{"compound": "reactant complex of the gas-phase ligand exchange WH2Cp2 + AlH3 → WH3Cp + AlH2Cp", "system": "singlet state", "method": "ωB97X-D3(BJ)", "W–C distance (bond broken in the reaction) [angstrom]": 2.25, "Mayer bond order of the reaction's scissile W–C bond": 2.49, "Al–H distance (bond broken in the reaction) [angstrom]": 1.62, "Mayer bond order of the reaction's scissile Al–H bond": 0.94, "r(W–H) for the bond made in the reaction [angstrom]": 3.56, "W-H Mayer bond order (bond formed by the reaction)": 0.00}
{"compound": "gaseous WEtCl5", "method": "PBE0-D3(BJ)", "W-C bond distance, center to ligand [angstrom]": 2.138, "d_min(W-Cl), central atom to ligand [angstrom]": 2.282, "longest W-Cl bond length, centre to ligand [angstrom]": 2.313, "intrinsic atomic orbital charge on the central W [e]": 1.38, "Bader partial charge on the W centre [e]": 2.48}
{"compound": "gaseous W(CO)(PH3)", "system": "name: carbonyl(phosphine)tungsten", "method": "ωB97X-D3(BJ)", "W–C distance [angstrom]": 1.873, "W–P distance [angstrom]": 2.311, "bond angle ∠(C–W–P) [deg]": 77}